When the amorphous oxide of Ga and Zn in the atomic ratio 5:1 (defect-free, quenched sample 3) is calculated with HSE06 ΔSCF on r2SCAN geometries (remark: such values missed their lab check; a learned potential made the glass), the shift in the mean binding-energy separation (O 1s minus Ga 2p) with respect to crystalline β-Ga₂O₃ is -0.11 eV and the Δ[EB(O 1s) − EB(Zn 2p)] (mean binding energies, relative to crystalline ZnO) is -0.02 eV.